First-principles data

Within r²SCAN on r²SCAN+rVV10 geometries, reacted HF (split into F (on Al) and H (on O)) on bare α-Al2O3(0001) (coverage 0.73 per nm²) (remark: other products may be lower) is found to have an adsorbate-induced VL shift vs. the surface before adsorption of 0.63 eV.
A Ga atom (bonded to 4 O; to 5 O without the defect; 2.72 Å from the defect) at interstitial H (charge -1; as a hydroxyl; nearest metals Ga at 2.3 Å, In at 2.6 Å, Ga at 2.7 Å, In at 3.0 Å and Ga at 3.5 Å) in In-Ga-O in the amorphous phase (In:Ga at. ratio 2:1) was studied in DFT (r2SCAN) (remark: such values missed their lab check; a learned potential made the glass; it may ionize in a larger cell; metals trap two of the electrons, and in HSE06 such forms are almost never as stable as charge +1; includes a lasting rearrangement of the glass), where its NQCC C_Q for Ga-71 equals -14.6 MHz and its quadrupolar asymmetry parameter η_Q equals 0.80.
Within transition-state theory on ωB97M-V//PBE0-D3(BJ), the gas-phase reaction Si(NiPr2)(OMe)3 → SiH(OMe)3 + iPrN=CMe2 (remark: not checked against measurements) is found to have a log10(k∞/s⁻¹) at 200 °C of -19.5, a log10(k∞/s⁻¹) at 300 °C of -13.8 and a log10(k∞/s⁻¹) at 400 °C of -9.8.
Within PBE0-D3(BJ), the gas-phase reaction GeEt4 + H2S → GeEt3(SH) + C2H6 is found to have a magnitude of the imaginary frequency at the transition state of 383 cm^-1, a length of the S-H bond being cleaved at the first-order saddle point of 1.970 Å, a length of the Ge-C bond being cleaved at the first-order saddle point of 2.307 Å, an internuclear distance of the partially formed C-H bond in the activated complex of 1.249 Å and an internuclear distance of the partially formed Ge-S bond in the activated complex of 3.082 Å.
Within transition-state theory on ωB97M-V//r²SCAN+rVV10, the reaction Mo(CO)6 → MoC6O6(NH2)* (in which the surface's Si-N bond parts, with what it took from the surface in brackets) at a full inhibitor layer of trichloro(propyl)silane (bound by Si(nPr)Cl3 + H* → SiC3H7Cl2* + HCl; 2.6 per nm²), less one molecule per cell, on a-Si3N4 with an areal density of 4.3 per nm² for NH2 and 4.3 per nm² for NH (1.16 nm² surface unit cell, gas-phase pressure of 10 Pa) (remark: not checked against measurements; from a constrained structure, not a true saddle; its edge-sharing tetrahedra may be unusually reactive; one patch of a glass that a learned potential made; the product can fall back, so it assumes a further step that takes 1 s; the slab has a lower form; with estimated vibrations) is found to have a log10 of the site-normalized net reaction rate in s⁻¹ at 150 °C, with competing channels neglected of -20.8, a log10 of the site-normalized net reaction rate in s⁻¹ at 250 °C, with competing channels neglected of -17.6 and a log10 of the site-normalized net reaction rate in s⁻¹ at 350 °C, with competing channels neglected of -16.8.
A phosphorus interstitial (P_i) in germanium (Ge) (net charge +1 e) was studied in r²SCAN + T-matrix (remark: not checked against measurements), where its phonon-scattering resonance frequency f_res equals 1.1 THz.
a pseudomorphic Al overlayer on Pt(110) was studied in DFT (PBEsol) (remark: the same calculation in r2SCAN+rVV10 missed its lab check on wetting), where its incremental formation energy per atom of layer 3 vs. unstrained bulk metal equals -0.27 eV.
the electron-attachment-induced fragmentation of vapor-phase CH2FI into CH2I⁻ and neutral F was studied in ωB97M-V//ωB97X-D3(BJ) (remark: not checked against measurements), where its thermochemical threshold at 0 K equals 3.51 eV.
Within DFT (r2SCAN), a Ga atom (neighbours O at 1.82, 1.86 and 1.95 Å; H at 1.58 Å; nearest metal Ga at 2.91 Å; 1.58 Å from the defect) at an O vacancy holding one H (charge 0; as H on metal; the missing O was bonded to 2 Ga; nearest metals Ga at 1.6 Å, Ga at 1.9 Å, Ga at 2.6 Å, In at 3.2 Å and Ga at 3.5 Å) in In-Ga-O in the amorphous phase (In:Ga at. ratio 1:2) (remark: a learned potential made the glass; it may ionize in a larger cell; this form is never the stable one in HSE06) is found to have a s-like net spin within the atom's PAW radius of -0.008 electrons, a p-projected spin density integrated over the atomic PAW sphere of 0.006 electrons and a d-projected spin population within the atomic PAW sphere of 0.017 electrons.
An ordered monolayer of the thiol C10H5F17S (R-SH → RS* + H*, R = 1H,1H,2H,2H-perfluorodecyl, H* on a surface anion) on clean (001) surface of monoclinic WO3 was studied in optB88-vdW on rev-vdW-DF2 geometries (remark: this kind of calculation missed its lab check; at one density or more, protons moved, so the layer isn't quite the equation's product), where its packing density with the lower energy per molecule (1.84 vs. 3.69) equals 3.69 molecules/nm².
gaseous Co(CO)(NO)(CNMe) (name: carbonyl(methyl isocyanide)(nitrosyl)cobalt) was studied in ωB97X-D3(BJ), where its Hirshfeld charge of the cobalt atom equals 0.08 e, its carbonyl ligand Hirshfeld charge q(CO) equals -0.04 e, its Hirshfeld charge on the nitrosyl ligand equals -0.22 e and its Hirshfeld charge on the methyl isocyanide ligand equals 0.18 e.
electron-impact polar dissociation of Co(OAc) gas to OAc⁻ + Co⁺ was studied in ωB97M-V//ωB97X-D3(BJ) (remark: not checked against measurements), where its thermochemical threshold at 0 K equals 8.12 eV.
Within DFT (r2SCAN), antipolar o-HfO2 (Pbca) with 3.12% Ca cation substitution compensated by 1.56% vacancies on the O sublattice (lattice-matched to the polar phase's (001) plane under -2% biaxial strain, own minimum-energy orientation, cation disorder from a single Hf31CaO63 SQS) (remark: not checked against measurements) is found to have a smallest of the three pseudocubic lattice parameters of 4.933 Å, an intermediate-length cell edge in the pseudocubic setting of 5.146 Å and a long-axis lattice parameter of the pseudocubic cell of 5.249 Å.
rock-salt NbC in Fm-3m ((111) top surface, current in that plane and perpendicular to [10-1], single crystal with fully diffuse surfaces) was studied in r²SCAN + a Boltzmann size-effect model (remark: not checked against measurements; its bulk resistivity comes from a calculation that missed its lab check), where its resistivity at 295 K for a film thickness of 5 nm equals 32.7 micro-ohm cm, its resistivity at 295 K for a film thickness of 10 nm equals 28.3 micro-ohm cm and its resistivity at 295 K for a film thickness of 20 nm equals 26.3 micro-ohm cm.
The reaction Si-O + H2O → Si-OH + H-O of one molecule with one Si-O bond in Zn2SiO4 in non-crystalline form (one scissile bond (1.6 Å, chosen for a low TS), attacked Si center bound to 4 O, leaving-group O to 1 Si and 1 Zn at 109° to the scissile bond) was studied in r²SCAN+rVV10 (remark: this method missed its lab check on reaction energies; a learned potential made the glass; other bonds change too; the search is unsure in glasses with a metal), where its overall reaction energy from the free gas molecule and guest-free glass to the product (negative if downhill) equals -0.81 eV.
N-segregated Ru(0001)/α-quartz SiO2(0001) coincidence interface, O-terminated (solute on an Ru site 1.7 Å from the interface, one per 0.82 nm², 13:4 cell match, 13.9° rotation, SiO2 strain -0.9% and -0.9%) was studied in DFT (r2SCAN) (remark: not checked against measurements; an idealized interface, with no sites tried inside the SiO2), where its segregation energy with respect to the interstitial solute in bulk Ru (negative if bound) equals -0.78 eV.
Within HSE06 on r²SCAN+rVV10 geometries, Ti-substituted Al0.67Sc0.33N in the zinc blende structure, 18.8% of cation sites, charge-balanced by empty cation sites (6.25% of cation sites) (fully relaxed Al20Sc16Ti9N48 supercell, one special quasi-random structure) (remark: this method missed its lab check) is found to have a theoretical band-gap energy (counting any defect levels) of 1.77 eV.
The reaction Si-O + HBr → Si-Br + H-O of one molecule with one Si-O bond in organosilicate glass (SiCOH) with two methyl groups to three Si (modelled as Si27C18O45H54) (at one 1.62 Å bond picked as typical, with the attacked Si bonded to 3 O and 1 C, and the leaving O to 2 Si at an angle of 150° to the bond, in the product) was studied in r²SCAN+rVV10 (remark: the glass is a bond-switching model), where its distance of the departing oxygen atom from the attacked silicon atom equals 3.69 Å, its r(Si_attacked–Br_molecule) equals 2.21 Å, its internuclear distance r from the transferred H to the Br of the attacking molecule equals 2.90 Å and its interatomic distance between the departing O and the migrating H equals 0.97 Å.
Within ωB97M-V/SMD//B3LYP-D4, the aqueous cleavage of the Si-O bond of Si(CH3)2F-OSiH3 (a cluster model of a low-k organosilicate) by F⁻ (3 further explicit waters, etchant at 1 mol/L, associative path) (remark: this method missed its lab check) is found to have an activation free energy at 25 °C (largest rise from the reactants or any earlier minimum) of 72.0 kJ mol⁻¹, a base-10 logarithm of the per-bond Eyring rate in s⁻¹ at 25 °C and an etchant concentration of 1 mol L⁻¹ of 0.2 and a common logarithm of the per-bond second-order rate constant k_2 in L mol⁻¹ s⁻¹ (Eyring theory, 25 °C, infinite dilution) of 0.2.
bulk InP (F-43m) in which 3.7% of the phosphorus sites are occupied by selenium (impurity density 7.3×10²⁰ cm⁻³) (periodic impurities in the neutral charge state, lattice vectors from r2SCAN+rVV10 before doping) was studied in DFT (r2SCAN) (remark: not checked against measurements; rough, as the carriers share unlike valleys), where its mean lattice strain Δa/a on cell relaxation equals 0.372 %, its Δa/a per unit doping concentration equals 5.12 Å3 and its theoretical shift in band-gap energy when only the dopants' lattice strain is included equals -0.065 eV.
Within r²SCAN+rVV10, Cu(111) under 3% of biaxial tension is found to have a d-band centre of top-layer Cu with respect to E_F of -2.52 eV.
CH3OH adsorbed on the Ru(10-15) surface was studied in optB88-vdW//rev-vdW-DF2 (remark: the same calculation in rev-vdW-DF2 missed its lab check on binding energies), where its harmonic Gibbs free energy of adsorption at 10 Pa and 200 °C equals 0.14 eV, its harmonic Gibbs free energy of adsorption at 10 Pa and 300 °C equals 0.38 eV and its harmonic Gibbs free energy of adsorption at 10 Pa and 400 °C equals 0.61 eV.
The reaction O-H* + Ru(EtCp)2 → O-Ru(EtCp)* + EtCpH (Ru(EtCp)2 = bis(ethylcyclopentadienyl)ruthenium) at a full inhibitor layer of ethanol (bound by EtOH + OH* → C2H5O* + H2O; 4.7 per nm²), less one molecule per cell, on amorphous Ta2O5 film surface with an areal OH density of 4.7/nm² (1.27 nm² surface unit cell, gas-phase pressure of 10 Pa) was studied in transition-state theory on optB88-vdW//r²SCAN+rVV10 (remark: not checked against measurements; from a constrained structure, not a true saddle; one patch of a glass that a learned potential made; the slab has a lower form; with estimated vibrations), where its Arrhenius activation energy for reaction from the adsorbed state (250 °C) equals 1.63 eV, its log10 of the forward rate constant from the adsorbed state (s⁻¹) at 250 °C equals -3.6, its lg(k_rev/s⁻¹), T = 250 °C equals 9.9 and its decadic logarithm of the reaction probability per incident molecule at 250 °C equals -12.7.
Within ωB97X-D3(BJ) (ωB97X-V for some structures), the gas-phase reaction Ru(C6H6) + C6H5OH → RuH(OC6H5)(C6H6) (second reactant: a molecular model of a phenolic hydroxyl; surface modeled: an oxidised carbon mask, or a resist) (remark: another of the model's groups binds in the highest saddle, which may lie too low) is found to have an activation entropy ΔS‡ at 298 K and 1 bar for the singlet pathway from isolated reactants of -189.9 J/(mol K) and a vibrational zero-point component of Δ‡H on the singlet PES referenced to the separated reactants of -5.6 kJ mol⁻¹.